formula & space group & case & theory & remark & result \\
\hline
non-crystalline In-Zn oxide of metal composition In:Zn = 1:1 & - & O atom (bonded to 4 In; 3.84 Å from the defect) at an O vacancy holding one H (charge +1; as H on metal; the missing O was bonded to 4 In; nearest metals In at 2.1 Å, In at 2.2 Å, In at 2.8 Å, Zn at 3.2 Å and In at 3.2 Å) & DFT-r2SCAN & not checked against measurements; a learned potential made the glass; includes a lasting rearrangement of the glass; without the cell's charged background, about 0.2 eV higher per unit of positive charge; with the core hole its sign may differ & O 1s binding energy shift without final-state effects, relative to the O average in the defect-free film -0.36 eV; O 1s binding energy shift in the initial-state approximation, relative to the same atom without the defect -0.11 eV \\
the reaction CHCHCHCHC* → CHCHCHC* + CH* on Rh(111) & - & - & optB88-vdW//rev-vdW-DF2 & the same calculation in rev-vdW-DF2 missed its lab check & reaction barrier measured from the adsorbed reactant 1.14 eV \\
the gas-phase dissociation AlCl3(PH3) → AlCl2(PH3) + Cl & - & - & B2GP-PLYP-D3(BJ)//ωB97X-D3(BJ) & not checked against measurements & bond dissociation energy (BDE) at 0 K 5.17 eV \\
Si(100)-2×1 saturated with one OH and one H per dimer (OH groups aligned on one side of the row) & - & band of the scissor of CH2 bonded to C and N (mixed with the antisymmetric deformation of CH3 bonded to C; antisymmetric deformation of CH3 bonded to N; 2 modes per cell) at the reacting site after the step O-H* + Hf(NEtMe)4 → O-Hf(NEtMe)3* + HNEtMe, supercell cross-section 1.2 nm² & DFT-PBEsol & not checked against measurements; the product may have lower forms & absolute IR intensity A per cell (E-field perpendicular to the surface) 0.3 km/mol \\
amorphous InGaZnO₄ bearing 6.9 OH groups per square nanometer & - & C atom (in C10H31N5Ta; bonded to 3 H and N; one of 10 alike) of reacted Ta(NMe2)5 (turned into C10H31N5Ta (with H from the slab, on Ga and O)), θ = 0.86 nm⁻² & HSE06 ΔSCF on r2SCAN+rVV10 geometries & not checked against measurements; one small patch, and a learned potential made the glass; the surface is metastable, as it has a lower form; other products may be lower & core-level C 1s binding-energy shift (relative to C bonded to 3 H and N in gaseous Ta(NMe2)5) 0.08 eV \\
aqueous reaction of HCl with [Ga(OH)₃-NH₂]⁻, a cluster representing GaN in base, to break the Ga-N bond & - & route starting with metal binding of the new group, in 1 M pre-associated etchant with 3 extra explicit solvent waters & r2SCAN-D4/SMD//B3LYP-D4 & this method missed its lab check; the metal has fewer neighbors than in many solids, so may react far more easily than its film; the metal may hold too few waters; ωB97M-V's barriers on metals are below measured ones & effective activation Gibbs energy at 25 °C (maximum rise above the lowest preceding minimum, reactants included) 31.2 kJ/mol; log10 of the Eyring rate constant per bond (s⁻¹) at 25 °C and 1 M preassociated etchant 7.3 \\
amorphous SiO2 with 4.1 OH per nm² & - & reaction O-H* + HfCl4 → O-HfCl3* + HCl at a full inhibitor layer of bis(dimethylamino)dimethylsilane (bound by SiMe2(NMe2)2 + H* → SiC4H12N* + C2H7N; 2.1 per nm²), 1.45 nm² cell & r2SCAN+rVV10 & not checked against measurements; one patch of a glass that a learned potential made; the slab has a lower form & ΔE, separated reactants → adsorbed products -0.83 eV; overall reaction energy, separated reactants to separated products -0.35 eV \\
free-standing phosphorene monolayer with Se at one P site & - & - & r2SCAN+rVV10 & not checked against measurements & formation energy when neutral (from solid Se and black P) 0.98 eV; formation energy when neutral (with P from the monolayer itself and the rest from the elements) 1.07 eV \\
Si₃₀C₁₀O₅₅H₃₀ model of organosilicate glass (SiCOH) with a methyl-to-silicon ratio of 1:3 & - & one NO molecule, at the bottleneck of one simulation cell, centered 1.45 Å from the nearest atom of the unperturbed glass, shortest guest–host contact N···H 2.37 Å & rev-vdW-DF2 on r2SCAN+rVV10 geometries & not checked against measurements; the glass is a bond-switching model; the search can miss sites where the gas takes an electron or reacts & activation energy for permeation, from the gas phase to the top of the easiest path through the glass 0.57 eV \\
pair of neutral He and Hf atoms in vacuum & - & lowest state found, E(AB) − E(A) − E(B) & scalar-relativistic r2SCAN & not checked against measurements & pair potential V(r) at r = 0.35 Å 656.4 eV; pair potential V(r) at r = 0.4 Å 463.8 eV; pair potential V(r) at r = 0.45 Å 334.8 eV; pair potential V(r) at r = 0.5 Å 245.5 eV \\
near-interface Ga dangling bond with three N back-bonds at SiO₂ on both polar faces of GaN & - & 0.7 Å into the GaN from interface 1, the Ga face, (0001), of GaN against SiO2, total charge 0, reaction: Ga-H + H′2 → Ga-H′ + HH′ & HISS & one path at one site in one model; an end point may not be fully relaxed; more than one step, with one saddle converged; the path dips below its end; not checked against measurements & reverse reaction barrier 1.15 eV \\
reaction OsOCl₄⁺(g) → OsCl₄(g) + O⁺(g) & - & - & ωB97M-V//ωB97X-D3(BJ) & not checked against measurements; far from the other functionals; a ground state's spin is unsure & ΔE_diss(0 K) 7.77 eV \\
clean (110) facet of W & - & reaction Mo(NtBu)2(NMe2)2 → Mo(NtBu)2(NMe2)* + NMe2* (Mo(NtBu)2(NMe2)2 = bis(tert-butylimido)bis(dimethylamido)molybdenum) at a full inhibitor layer of butanethiol (bound by BuSH → C4H9* + S* + ½ H2; 2.7 per nm²), simulation cell cross-section 1.48 nm² & optB88-vdW//r2SCAN+rVV10 & not checked against measurements; an unconfirmed saddle; the inhibitors move aside, over an unknown barrier & transition-state energy relative to the separated reactants 0.48 eV; activation barrier relative to the adsorbed state 1.61 eV; inhibitor-induced shift in transition-state energy (inhibited minus uninhibited surface, each at its best site) 5.28 eV \\
Al2Ti & Cmmm & Al on Ti's site paired with one Ti vacancy, with the a axis shorter than b & RPBE & the same calculation in r2SCAN missed its lab check on diffusion in compounds; uses lower magnetic states in which it wasn't relaxed & effective formation energy at 300 °C and exact stoichiometry 2.18 eV \\
gas-phase reaction SiF3(NMe2) → SiF2(NMe2) + F & - & - & PBE0-D3(BJ) & - & bond dissociation enthalpy, ΔH_298 650.2 kJ/mol; ΔS of reaction at T = 298 K and p = 1 bar 145 J/(mol K) \\
bare (1̄11) surface of monoclinic ZrO₂ & - & C atom (bonded to 3 H and N; C-N 1.45 Å; one of 7 alike) of intact adsorbed Hf(NMe2)4, θ = 0.75 nm⁻² & PBEsol ΔSCF on r2SCAN+rVV10 geometries & its lab check passed, but had no case like this & C 1s binding energy (referenced to the vacuum level of the adsorbate-free surface, calibrated to one measured line) 290.37 eV \\